Q: What does HSE06 give for Li6PO5Br [F-43m]?
A: The calculated Eg is 7.0 eV.